Computed values

Within PET-MAD-S 1.6 (machine-learned potential), monoclinic Mg3CuS3Se in #8 (at the lattice parameters of Mg3CdS3Se) (remark: without LO-TO splitting) is found to have a top optical phonon of 319 cm-1.